Calculated properties

Compound, Case, Functional, Remark, Result
cyclo[CCHCHCHCHCH]* → cyclo[CCCHCHCHCH]* + H* on the Al-terminated (100) surface of RuAl, -, harmonic transition-state theory on r2SCAN+rVV10//rev-vdW-DF2, the same calculation in rev-vdW-DF2 missed its lab check on barriers, "log10 of the forward rate constant in s⁻¹ at 200 °C 0.2; log10 of the forward rate constant in s⁻¹ at 300 °C 2.4; log10 of the forward rate constant in s⁻¹ at 400 °C 3.9; log10 of the reverse rate constant in s⁻¹ at 300 °C, per site at unit coverages 6.7"
decomposition of surface-bound CHCHCCH2O to surface-bound CCHCCH2O and hydrogen adatom on Ru(10-11), -, harmonic transition-state theory on optB88-vdW//rev-vdW-DF2, the same calculation in rev-vdW-DF2 missed its lab check on barriers, "log10 of the forward rate constant in s⁻¹ at 200 °C 5.8; log10 of the forward rate constant in s⁻¹ at 300 °C 7.1; log10 of the forward rate constant in s⁻¹ at 400 °C 8.0; log10 of the reverse rate constant in s⁻¹ at 300 °C, per site at unit coverages 6.1"
decomposition of SiI2OCH(CH3)2* into CH3CH(CH3)O* + SiI2* on the Si-terminated (021) facet of TiSi2 in the C49 structure (cell axes a < c < b), -, harmonic transition-state theory on RPBE//rev-vdW-DF2, -, log10 of the forward rate constant in s⁻¹ at 200 °C 6.7; log10 of the forward rate constant in s⁻¹ at 300 °C 7.7; log10 of the forward rate constant in s⁻¹ at 400 °C 8.5
reaction Ti(CH3)2Cp2* → Ti(cyclo[CCHCHCHCH])(CH3)2(Cp)* + H* on Al-terminated Al3Ti(110), -, harmonic transition-state theory on r2SCAN+rVV10//rev-vdW-DF2, the same calculation in rev-vdW-DF2 missed its lab check on barriers; it probably has a faster way to split, "log10 of the forward rate constant in s⁻¹ at 200 °C 0.7; log10 of the forward rate constant in s⁻¹ at 300 °C 2.8; log10 of the forward rate constant in s⁻¹ at 400 °C 4.2; log10 of the reverse rate constant in s⁻¹ at 300 °C, per site at unit coverages 2.4; log10 of the fraction of gas-phase collisions with the surface that lead to reaction at 300 °C -9.0"
reaction Ni(iPr-dad)2* → Ni(CH3CH(CH3)NCHCHNC(CH3)CH3)(iPr-dad)* + H* on Ni/Si-terminated NiSi(111), "iPr-dad: 1,4-diisopropyl-1,4-diazabutadiene", harmonic transition-state theory on rev-vdW-DF2, this method missed its lab check on barriers, "log10 of the forward rate constant in s⁻¹ at 200 °C 9.3; log10 of the forward rate constant in s⁻¹ at 300 °C 10.0; log10 of the forward rate constant in s⁻¹ at 400 °C 10.6; log10 of the reverse rate constant in s⁻¹ at 300 °C, per site at unit coverages -14.5; log10 of the fraction of gas-phase collisions with the surface that lead to reaction at 300 °C 0.0"
reaction 2 NH2* → NH3* + NH* on N/Ti-terminated TiN(100), -, harmonic transition-state theory on r2SCAN+rVV10//rev-vdW-DF2, the same calculation in rev-vdW-DF2 missed its lab check on barriers, "200 °C forward rate constant per site at unit coverages, log10(k/s⁻¹) 7.0; 300 °C forward rate constant per site at unit coverages, log10(k/s⁻¹) 8.1; 400 °C forward rate constant per site at unit coverages, log10(k/s⁻¹) 8.9"
surface reaction TiHBr3* → TiBr3* + H* on the Al-terminated γ-TiAl(110) surface, -, harmonic transition-state theory on RPBE//rev-vdW-DF2, may include the slab's own magnetism, "log10 of the forward rate constant in s⁻¹ at 200 °C 9.1; log10 of the forward rate constant in s⁻¹ at 300 °C 9.8; log10 of the forward rate constant in s⁻¹ at 400 °C 10.3; log10 of the reverse rate constant in s⁻¹ at 300 °C, per site at unit coverages 8.7"
reaction CH3N(C)CH3* + O* → CH3N(C)CH2* + OH* on the W(110) surface, -, harmonic transition-state theory on RPBE//rev-vdW-DF2, -, "200 °C forward rate constant per site at unit coverages, log10(k/s⁻¹) -2.8; 300 °C forward rate constant per site at unit coverages, log10(k/s⁻¹) -0.2; 400 °C forward rate constant per site at unit coverages, log10(k/s⁻¹) 1.7; log10 of the reverse rate constant in s⁻¹ at 300 °C, per site at unit coverages 9.0"
reaction Al(CH3)3* → Al(CH3)2* + CH3* on Al-terminated θ-CuAl2(001) precovered with 1.6 hfac per nm², "1.83 nm² cell, hfac: hexafluoroacetylacetonate", harmonic transition-state theory on RPBE//rev-vdW-DF2, "the surface itself rearranges; the barrier may be far too high, as the path may not begin at the reactant's lowest pose; the layer rearranges into a higher form than its reference, and a lower one may exist; may be too fast, as any rise to the separated fragments isn't counted", log10 of the forward rate constant in s⁻¹ at 200 °C 4.1; log10 of the forward rate constant in s⁻¹ at 300 °C 5.3; log10 of the forward rate constant in s⁻¹ at 400 °C 6.2
CHCCCHO* dissociation into CCCHO* and CH* on Mo(110), -, harmonic transition-state theory on r2SCAN+rVV10//rev-vdW-DF2, the same calculation in rev-vdW-DF2 missed its lab check on barriers, "log10 of the forward rate constant in s⁻¹ at 200 °C 5.4; log10 of the forward rate constant in s⁻¹ at 300 °C 6.7; log10 of the forward rate constant in s⁻¹ at 400 °C 7.7; log10 of the reverse rate constant in s⁻¹ at 300 °C, per site at unit coverages 1.6"
decomposition of surface-bound CH3CNHCH to surface-bound CH3CNHC and hydrogen adatom on Rh(111), -, harmonic transition-state theory on rev-vdW-DF2, this method missed its lab check on barriers, "log10 of the forward rate constant in s⁻¹ at 200 °C 6.9; log10 of the forward rate constant in s⁻¹ at 300 °C 8.1; log10 of the forward rate constant in s⁻¹ at 400 °C 8.9; log10 of the reverse rate constant in s⁻¹ at 300 °C, per site at unit coverages 8.0"
CCHCHC(ads) → 2 CHC(ads) on NiAl(110) with Al/Ni termination, -, harmonic transition-state theory on optB88-vdW//rev-vdW-DF2, the same calculation in rev-vdW-DF2 missed its lab check on barriers, "log10 of the forward rate constant in s⁻¹ at 200 °C -2.0; log10 of the forward rate constant in s⁻¹ at 300 °C 0.6; log10 of the forward rate constant in s⁻¹ at 400 °C 2.4; log10 of the reverse rate constant in s⁻¹ at 300 °C, per site at unit coverages 2.6"
bond cleavage in CHNH2* yielding CHNH* + H* on ε-TaN(10-11) terminated by N atoms, -, harmonic transition-state theory on optB88-vdW//rev-vdW-DF2, the same calculation in rev-vdW-DF2 missed its lab check on barriers, "log10 of the forward rate constant in s⁻¹ at 200 °C 5.7; log10 of the forward rate constant in s⁻¹ at 300 °C 6.9; log10 of the forward rate constant in s⁻¹ at 400 °C 7.8; log10 of the reverse rate constant in s⁻¹ at 300 °C, per site at unit coverages -5.6"
NiCl2* + SiH3* → NiCl* + SiH3Cl* on NiSi2(111) (Si termination), -, harmonic transition-state theory on optB88-vdW//rev-vdW-DF2, "the same calculation in rev-vdW-DF2 missed its lab check on barriers; the saddle is only one stage's, and another may be higher; DFT didn't follow the whole path", "200 °C forward rate constant per site at unit coverages, log10(k/s⁻¹) 3.1; 300 °C forward rate constant per site at unit coverages, log10(k/s⁻¹) 4.6; 400 °C forward rate constant per site at unit coverages, log10(k/s⁻¹) 5.6; log10 of the reverse rate constant in s⁻¹ at 300 °C, per site at unit coverages 5.2"
the reaction IrH(CO)* → Ir(CO)* + H* on Ir(111), -, harmonic transition-state theory on RPBE//rev-vdW-DF2, -, "log10 of the forward rate constant in s⁻¹ at 200 °C 10.7; log10 of the forward rate constant in s⁻¹ at 300 °C 11.2; log10 of the forward rate constant in s⁻¹ at 400 °C 11.5; log10 of the reverse rate constant in s⁻¹ at 300 °C, per site at unit coverages 11.9"
SiBrCl3(ads) → SiCl3(ads) + Br(ads) on Si-terminated NbSi2(10-12), -, harmonic transition-state theory on optB88-vdW//rev-vdW-DF2, the same calculation in rev-vdW-DF2 missed its lab check on barriers, "log10 of the forward rate constant in s⁻¹ at 200 °C 8.4; log10 of the forward rate constant in s⁻¹ at 300 °C 9.1; log10 of the forward rate constant in s⁻¹ at 400 °C 9.6; log10 of the reverse rate constant in s⁻¹ at 300 °C, per site at unit coverages -1.5; log10 of the fraction of gas-phase collisions with the surface that lead to reaction at 300 °C -3.0"
the reaction cyclo[C(CH2CH3)CH2CH2CH2CH2]* → cyclo[C(CH2CH3)CH2CH2CH2CH]* + H* on Co(0001), -, harmonic transition-state theory on rev-vdW-DF2, this method missed its lab check on barriers, "log10 of the forward rate constant in s⁻¹ at 200 °C 11.9; log10 of the forward rate constant in s⁻¹ at 300 °C 12.0; log10 of the forward rate constant in s⁻¹ at 400 °C 12.1; log10 of the reverse rate constant in s⁻¹ at 300 °C, per site at unit coverages 4.2"
the reaction Ni(tmeda)Cl2* + SiCl3* → Ni(tmeda)Cl* + SiCl4* on Ni-terminated δ-Ni2Si(100) (axes b < a < c), tmeda: tetramethylethylenediamine, harmonic transition-state theory on r2SCAN+rVV10//rev-vdW-DF2, "the same calculation in rev-vdW-DF2 missed its lab check on barriers; only an estimate, as no saddle converged; further bonds break past the saddle", "200 °C forward rate constant per site at unit coverages, log10(k/s⁻¹) 7.5; 300 °C forward rate constant per site at unit coverages, log10(k/s⁻¹) 8.5; 400 °C forward rate constant per site at unit coverages, log10(k/s⁻¹) 9.2; log10 of the reverse rate constant in s⁻¹ at 300 °C, per site at unit coverages 5.8"
CHCHC* → CHC* + CH* on the Si-terminated TiSi(210) surface (b < c < a), -, harmonic transition-state theory on optB88-vdW//rev-vdW-DF2, the same calculation in rev-vdW-DF2 missed its lab check on barriers, "log10 of the forward rate constant in s⁻¹ at 200 °C -0.8; log10 of the forward rate constant in s⁻¹ at 300 °C 1.7; log10 of the forward rate constant in s⁻¹ at 400 °C 3.4; log10 of the reverse rate constant in s⁻¹ at 300 °C, per site at unit coverages 6.0"
the reaction Ru(CO)2* → Ru(CO)* + CO* on Ru/Si-terminated CsCl-type RuSi(110), -, harmonic transition-state theory on r2SCAN+rVV10//rev-vdW-DF2, the same calculation in rev-vdW-DF2 missed its lab check on barriers, "log10 of the forward rate constant in s⁻¹ at 200 °C 5.4; log10 of the forward rate constant in s⁻¹ at 300 °C 6.7; log10 of the forward rate constant in s⁻¹ at 400 °C 7.6; log10 of the reverse rate constant in s⁻¹ at 300 °C, per site at unit coverages 10.2"
CH3CH(CH3)NCH(ads) → CH3C(CH3)NCH(ads) + H(ads) on Si-terminated CoSi2(111), -, harmonic transition-state theory on rev-vdW-DF2, this method missed its lab check on barriers, "log10 of the forward rate constant in s⁻¹ at 200 °C 2.9; log10 of the forward rate constant in s⁻¹ at 300 °C 4.6; log10 of the forward rate constant in s⁻¹ at 400 °C 5.8; log10 of the reverse rate constant in s⁻¹ at 300 °C, per site at unit coverages 6.0"
reaction ScCp2Cl* + Al* → ScCp2* + AlCl* on Al/Sc-terminated Al3Sc(111), -, harmonic transition-state theory on RPBE//rev-vdW-DF2, -, "200 °C forward rate constant per site at unit coverages, log10(k/s⁻¹) 5.6; 300 °C forward rate constant per site at unit coverages, log10(k/s⁻¹) 6.8; 400 °C forward rate constant per site at unit coverages, log10(k/s⁻¹) 7.7; log10 of the reverse rate constant in s⁻¹ at 300 °C, per site at unit coverages 8.3"
COOH(ads) → CO2(ads) + H(ads) on Al-terminated Al3Ta(110), -, harmonic transition-state theory on RPBE//rev-vdW-DF2, further bonds break past the saddle, "log10 of the forward rate constant in s⁻¹ at 200 °C 1.7; log10 of the forward rate constant in s⁻¹ at 300 °C 3.6; log10 of the forward rate constant in s⁻¹ at 400 °C 4.9; log10 of the reverse rate constant in s⁻¹ at 300 °C, per site at unit coverages 4.4"
SiCl2N(C(CH3)(NCH3))(CH3)* → SiClN(C(CH3)(NCH3))(CH3)* + Cl* on the Si-terminated IrSi(011) surface (b < a < c), -, harmonic transition-state theory on RPBE//rev-vdW-DF2, -, "log10 of the forward rate constant in s⁻¹ at 200 °C 11.3; log10 of the forward rate constant in s⁻¹ at 300 °C 11.5; log10 of the forward rate constant in s⁻¹ at 400 °C 11.6; log10 of the reverse rate constant in s⁻¹ at 300 °C, per site at unit coverages 3.3"
the reaction SiH2CH3* → CH3* + SiH2* on Si-terminated Mo5Si3(110), -, harmonic transition-state theory on optB88-vdW//rev-vdW-DF2, the same calculation in rev-vdW-DF2 missed its lab check on barriers, "log10 of the forward rate constant in s⁻¹ at 200 °C -6.9; log10 of the forward rate constant in s⁻¹ at 300 °C -3.5; log10 of the forward rate constant in s⁻¹ at 400 °C -1.2; log10 of the reverse rate constant in s⁻¹ at 300 °C, per site at unit coverages 0.8"
SiH3SiH2SiH2* → SiH2SiH2* + SiH3* on Si-terminated Mo3Si(110), -, harmonic transition-state theory on rev-vdW-DF2, this method missed its lab check on barriers; an adsorbate has partly split, log10 of the forward rate constant in s⁻¹ at 200 °C 10.5; log10 of the forward rate constant in s⁻¹ at 300 °C 10.8; log10 of the forward rate constant in s⁻¹ at 400 °C 11.1
isomerization of cyclic CCHCHCHCH(ads) to CHCHCHCCH(ads) over Hf/N-terminated HfN (100), -, harmonic transition-state theory on rev-vdW-DF2, this method missed its lab check on barriers; the program warned about an electronic state, log10 of the forward rate constant in s⁻¹ at 200 °C -6.5; log10 of the forward rate constant in s⁻¹ at 300 °C -3.1; log10 of the forward rate constant in s⁻¹ at 400 °C -0.7; log10 of the reverse rate constant in s⁻¹ at 300 °C 5.9
AlF3* dissociation to AlF2* + F* on the RhAl(110) surface exposing both Al and Rh, -, harmonic transition-state theory on rev-vdW-DF2, this method missed its lab check on barriers, "log10 of the forward rate constant in s⁻¹ at 200 °C 6.5; log10 of the forward rate constant in s⁻¹ at 300 °C 7.7; log10 of the forward rate constant in s⁻¹ at 400 °C 8.6; log10 of the reverse rate constant in s⁻¹ at 300 °C, per site at unit coverages 11.4; log10 of the fraction of gas-phase collisions with the surface that lead to reaction at 300 °C 0.0"
the reaction MoN(PF3)* → Mo(PF3)* + N* on Mo/N-terminated β-Mo2N(001), -, harmonic transition-state theory on rev-vdW-DF2, this method missed its lab check on barriers, "log10 of the forward rate constant in s⁻¹ at 200 °C 4.3; log10 of the forward rate constant in s⁻¹ at 300 °C 5.8; log10 of the forward rate constant in s⁻¹ at 400 °C 6.8; log10 of the reverse rate constant in s⁻¹ at 300 °C, per site at unit coverages 7.8"
reaction Ir(Cp)* + H* → Ir* + CpH* on Al/Ir-terminated IrAl(110), -, harmonic transition-state theory on optB88-vdW//rev-vdW-DF2, "the same calculation in rev-vdW-DF2 missed its lab check on barriers; only an estimate, as no saddle converged", "200 °C forward rate constant per site at unit coverages, log10(k/s⁻¹) -18.3; 300 °C forward rate constant per site at unit coverages, log10(k/s⁻¹) -13.2; 400 °C forward rate constant per site at unit coverages, log10(k/s⁻¹) -9.7; log10 of the reverse rate constant in s⁻¹ at 300 °C, per site at unit coverages -2.2"
SiFI* → SiF* + I* step on the Si-terminated PtSi(011) slab (axes b < a < c), -, harmonic transition-state theory on RPBE//rev-vdW-DF2, -, "log10 of the forward rate constant in s⁻¹ at 200 °C 11.6; log10 of the forward rate constant in s⁻¹ at 300 °C 11.8; log10 of the forward rate constant in s⁻¹ at 400 °C 11.9; log10 of the reverse rate constant in s⁻¹ at 300 °C, per site at unit coverages 7.7"
CHCHCHCCH* → CHCCH* + C2H2* on Si-terminated TaSi2(10-12), -, harmonic transition-state theory on r2SCAN+rVV10//rev-vdW-DF2, the same calculation in rev-vdW-DF2 missed its lab check on barriers, log10 of the forward rate constant in s⁻¹ at 200 °C 2.6; log10 of the forward rate constant in s⁻¹ at 300 °C 4.3; log10 of the forward rate constant in s⁻¹ at 400 °C 5.5